compound  space group  case  theory  remark  result
1,3-butadiene adsorbed on α-cristobalite SiO2(101) with 4.9 single silanols per nm²  -  not dissociated, surface concentration 0.61E14 cm-2  r²SCAN+rVV10  -  deformation energy of the surface 0.09 eV; adsorbate deformation energy 0.00 eV; interaction energy of the strained adsorbate and surface in the distortion/interaction analysis -0.57 eV; dispersion component of the adsorption energy from the nonlocal correlation functional -0.20 eV
HF adsorbate on a bare m-ZrO2(-111) slab  -  not dissociated, surface concentration 0.75E14 cm-2  r²SCAN+rVV10  at best metastable, as a reacted form is lower in r2SCAN+rVV10  net Bader charge of the adsorbate -0.05 e; adsorption-induced vacuum level shift 0.25 eV
amorphous InGaZnO4 generated with a cooling rate of 270 K/ps  -  In atom (bonded to 5 O; 3.05 Å from the defect) at interstitial H (charge +1; as a hydroxyl; nearest metals Zn at 2.4 Å, Zn at 2.5 Å, Ga at 2.6 Å, In at 2.8 Å and Zn at 2.8 Å)  r2SCAN  such values missed their lab check, which had only other elements; a learned potential made the glass; includes a lasting rearrangement of the glass  quadrupole coupling constant C_Q of ¹¹⁵In -161 MHz; asymmetry parameter η of the electric field gradient tensor 0.86
amorphous HfO2 film surface with an areal OH density of 6.7/nm²  -  (cyclopentadienyl)tris(dimethylamido)hafnium adsorbed on a full inhibitor layer of acetylacetone (enol) (bound by Hacac + OH* → C5H7O2* + H2O; 3.3 per nm²), 1.19 nm² surface unit cell, gas-phase pressure of 10 Pa  transition-state theory on ωB97M-V//r²SCAN+rVV10  not checked against measurements; one patch of a glass that a learned potential made; with estimated vibrations  log10 of the equilibrium fractional coverage of the molecular (non-dissociated) precursor state at 250 °C, ignoring its reactions -7.6
zinc-blende GeSi  -  P_{Ge}, ordered structure, +1 charge state, electron-phonon scattering neglected  r²SCAN + T-matrix and Boltzmann transport  this method missed its lab check on dopants that give free carriers; the real, disordered material conducts heat much less well  lattice thermal conductivity (LTC) with 1 × 10^17 defects/cm^3 at T = 300 K 128 W/m-K; κph (T = 300 K, n_def = 1 × 10¹⁸ cm⁻³) 127 W/m-K; κph (T = 300 K, n_def = 1 × 10¹⁹ cm⁻³) 121 W/m-K; lattice thermal conductivity at 300 K for a defect concentration of 1 × 10²⁰ cm⁻³ 90.5 W/m-K; lattice thermal conductivity at 300 K for a defect concentration of 1 × 10²¹ cm⁻³ 40.7 W/m-K
AlCl3/a-Si3N4 (4.3 F nm⁻², 4.3 NH nm⁻²)  -  not dissociated, surface concentration 0.86E14 cm-2  rev-vdW-DF2//r²SCAN+rVV10  not checked against measurements; one small patch, and a learned potential made the glass; the surface is metastable, as it has a lower form  adsorption energy with respect to 1/2 Al2Cl6(g) -0.92 eV
fragmentation of a free AsH molecule into atomic arsenic and the H⁻ anion upon electron capture  -  -  CCSD(T)//ωB97X-D3(BJ)  not checked against measurements  thermochemical onset at 0 K 1.96 eV
wurtzite GaN with Sc on 25% of the cation sites  -  (0001) film at -3% biaxial strain, one quasi-random Ga36Sc12N48 cell, single domain  r2SCAN  the same calculation in r2SCAN+rVV10 missed its lab check  piezoelectric modulus d33,f of a laterally clamped film along the surface normal 1.93 pm/V
tBuOH adsorbed on bare Mo(110)  -  not dissociated, surface concentration 0.89E14 cm-2  rev-vdW-DF2  the same calculation in r2SCAN+rVV10 missed its lab check  adsorption energy, defined as E(adsorbate/surface) − E(surface) − E(free adsorbate) -1.03 eV
single Ni vacancy on Al-terminated NiAl(100) (CsCl type)  -  bulk-terminated, minimum-surface-energy termination  PBEsol  not checked against measurements; this ideal face wouldn't be stable in equilibrium  effective formation energy with chemical potentials set by the stoichiometric bulk crystal at 300 °C 0.42 eV
tetragonal TiAl  P4/mmm  anti-site disordering, LRO parameter 0.75, ordered = 1, random = 0, no phonons, orientation-averaged  LDA + Kubo-Greenwood on PBEsol geometries  not checked against measurements  residual resistivity ρ0 128 uOhm cm
entrance-channel complex of the gas-phase RhH(CO)4 + H → Rh(CO)4 + H2 abstraction  -  multiplicity = 2  ωB97X-D3(BJ)  -  Rh–H distance (bond broken in the reaction) 1.58 Å; Rh-H MBO (bond broken on reaction) 0.78; interatomic distance for the H-H bond made in the reaction 3.22 Å; bond order (Mayer) of the H-H bond created by the reaction 0.00
pristine RuO2(110)  -  surface Ru atom (bonded to 5 O; 1.4 Å below the surface's top heavy atom; one of 6 alike)  r²SCAN ΔSCF on r²SCAN+rVV10 geometries  -  ΔBE(Ru 3d5/2) vs. the substrate peak -0.30 eV; initial-state contribution to the Ru 3d5/2 core-level shift relative to the substrate peak -0.28 eV; core-hole screening contribution to the Ru 3d5/2 BE shift relative to the substrate signal -0.02 eV
the reaction AlHF* → AlF* + H* on W(110)  -  -  r²SCAN+rVV10//rev-vdW-DF2  this method puts whole depositions too far uphill  reaction energy with each species adsorbed separately -0.21 eV
electron-attachment-induced cleavage of vapor-phase AlH2(NH3) into neutral AlH(NH3) and the atomic hydrogen anion  -  -  CCSD(T)//ωB97X-D3(BJ)  not checked against measurements  thermochemical onset at 0 K 1.78 eV
ε-Cu3Sn  Pmmn  (101) top surface, current in that plane and perpendicular to [010], single crystal with fully diffuse surfaces, with the a axis shorter than b  r²SCAN + a Boltzmann size-effect model  not checked against measurements; its bulk resistivity comes from a calculation that missed its lab check  line resistivity at 295 K (5 nm CD, aspect ratio 1) 28.4 uOhm cm; line resistivity at 295 K (10 nm CD, aspect ratio 1) 17.1 uOhm cm; line resistivity at 295 K (20 nm CD, aspect ratio 1) 11.5 uOhm cm
ferroelectric LiNbO3  R3c  B on O's site  DD-RSH-CAM  -  (3+/2+) defect level above the top of the valence band 5.07 eV; (3+/2+) defect level below the bottom of the conduction band 1.22 eV; (2+/1-) defect level above the top of the valence band 5.26 eV; (2+/1-) defect level below the bottom of the conduction band 1.03 eV; (1-/3-) defect level above the top of the valence band 5.56 eV; (1-/3-) defect level below the bottom of the conduction band 0.73 eV
the reaction Co(CH2CHCH2)* + O* → Co* + CH2CHCH2O* on Co(0001)  -  -  harmonic transition-state theory on RPBE//rev-vdW-DF2  the saddle is only one stage's, and another may be higher; DFT didn't follow the whole path  lg(kf/s⁻¹) at 200 °C, site-normalised, unit coverages -4.9; lg(kf/s⁻¹) at 300 °C, site-normalised, unit coverages -1.8; lg(kf/s⁻¹) at 400 °C, site-normalised, unit coverages 0.4; log10 of the reverse rate constant in s⁻¹ at 300 °C, per site at unit coverages 4.9
orthorhombic Pca2_1 ZrO2 doped with Ge on 3.12% of the cation sites, with uncompensated vacancies on 3.12% of the O sites  -  no applied stress, random alloy modelled by one Zr31GeO62 SQS, single-domain, axis convention: 1 the longest axis, 3 parallel to P on the fluorite-referenced branch  r²SCAN+rVV10  not checked against measurements  e33 -1.66 C/m2; e31 -1.61 C/m2; e32 -2.04 C/m2; e15 -0.23 C/m2; e24 0.70 C/m2
p(2×2)-O/Ir(111) (0.25 ML, fcc hollow)  -  C atom (bonded to H, 2 C and Mg; one of 5 alike) of intact adsorbed MgCp2, 0.98 nm⁻² coverage  r²SCAN on r²SCAN+rVV10 geometries  partly dissociated, with a bond stretched by over 18%  Q_Bader of C (ground state) -0.18 e; Bader charge on core-ionised C, counting the hole's positive charge -1.27 e; Bader electrons gained by the adsorbate upon core-hole creation (overestimates the charge transfer) 0.71; max–min spread in initial-state C 1s chemical shifts among like atoms 0.24 eV
polar orthorhombic (Pca21) ZrO2 with Al on 6.25% of the cation sites, Ga on 6.25% of the cation sites and compensating vacancies on 3.12% of the O sites  -  stress-free, one quasi-random Zr28Al2Ga2O62 cell  LDA  not checked against measurements; the polar phase is strongly distorted  one third of the trace of the optical dielectric tensor 5.24
RuAl(110) with 1.0 Cl per nm² on its terrace  -  etch step *AlCl + *Cl → AlCl2(g) (the Al is an adatom, and takes Cl from the terrace), 1.00 nm² cell  RPBE//r²SCAN+rVV10  not checked against measurements; a higher saddle may lie on the way; its electronic state is in doubt; r2SCAN+rVV10's magnetism here may be an artefact; the open-shell product is less sure  overall energy barrier, desorption included (largest energy rise from any state to any later state) 2.78 eV
polar orthorhombic (Pca21) HfO2 with uncompensated vacancies on 1.56% of the O sites  -  clamped to the polar phase's (111) plane at +2% biaxial strain, in its own lowest orientation, Hf32O63 cell  LDA  not checked against measurements  min(apc, bpc, cpc) 5.019 Å; median of the three pseudocubic lattice parameters 5.022 Å; length of the longest pseudocubic cell edge 5.225 Å
the gas-phase dissociative ionization e⁻ + In(CH2SiMe3)Cl2 → In(CH2SiMe3)Cl + Cl⁺ + 2 e⁻  -  -  ωB97M-V//ωB97X-D3(BJ)  not checked against measurements  thermochemical onset at 0 K 16.94 eV
amorphous phase of In-Ga-Zn-O with 1:4:1 cation stoichiometry  -  Ga atom (bonded to 4 O; 3.33 Å from the defect) at an O vacancy holding one H (charge -1; as H on metal; the missing O was bonded to 3 Ga; nearest metals Ga at 1.8 Å, Ga at 2.2 Å, Ga at 2.4 Å, Ga at 2.8 Å and Zn at 3.2 Å)  r2SCAN  not checked against measurements; a learned potential made the glass; it may ionize in a larger cell; metals trap two of the electrons, and in HSE06 such forms are almost never as stable as charge +1; without the cell's charged background, about 0.2 eV higher per unit of positive charge; with the core hole its sign may differ  Ga 1s binding energy shift in the initial-state approximation, relative to the Ga mean in the pristine film -0.40 eV; Ga 1s binding energy shift without final-state effects, relative to the same atom in the absence of the defect -0.13 eV
fluorite-type PtSn2  Fm-3m  r2SCAN structure  PBEsol  -  ρ₀ × λ, isotropic constant electron mean free path 13.9 ×10⁻¹⁶ Ω m²
wurtzite GaN co-doped with Ca (12.5% of cation sites) and Sn (12.5% of cation sites)  -  unstressed, disorder represented by a single Ga36Ca6Sn6N48 quasirandom cell  HSE06  not checked against measurements  electromechanical coupling coefficient k_t² 3.4 %
diamond cubic Si  Fd-3m  Au on Si's site next to B on Si's site, charge +1, spin 1/2, about C3v symmetry, nucleus: Si with 4 Si at 2.35 to 2.39 Å, 3.61 Å from the atom with the most spin, mean of 3 alike  HSE06  sensitive to the k-mesh; the isotropic part lacks core polarization  isotropic hyperfine interaction with the ²⁹Si nucleus -30.7 MHz; anisotropic ²⁹Si hyperfine constant b (A∥ = a + 2b) -6.62 MHz
the aqueous cleavage of the Ge-O bond of GeF3-OGe(OH)3 (a cluster model of GeO2) by HF with H3O⁺  -  3 further explicit waters, etchant at 1 mol/L, its parts already together, associative path  PBE0-D3(BJ)/SMD//B3LYP-D4  this method missed its lab check  Gibbs energy ΔG of the post-reactive complex relative to the reactants at infinite separation (25 °C) -27.0 kJ mol⁻¹
cadmium interstitial in hydrogenated SiCN glass, 39 at.% hydrogen  -  net charge +1, Fermi energy at midgap, cell average over ground-state sites  DD-PBE0 on r²SCAN geometries  not checked against measurements; the glass is a bond-switching model; the glass settled further in some cells  solution energy relative to a free cadmium atom 1.36 eV
aqueous oxidation of the Ge-Ge bond of GeH2(GeH3)-GeH3 (a cluster model of germanium) by H2O2 with F⁻  -  microsolvated by 3 additional waters, 1 M etchant with its components preassociated, oxidation in a single step  r²SCAN-D4/SMD//B3LYP-D4  this method missed its lab check; ωB97M-V's barriers for Ge and SiGe are far above those from measured etch rates  activation free energy at 25 °C (largest rise from the reactants or any earlier minimum) 108.3 kJ mol⁻¹; log10 of the Eyring rate constant per bond (s⁻¹) at 25 °C and 1 M preassociated etchant -6.2
H2O adsorbed on bare Re(0001)  -  coverage 0.95 per nm², intact  r²SCAN+rVV10  -  shortest O_ads–Re_surf bond distance 2.32 Å; maximum adsorption-induced O–H bond length change 0.009 Å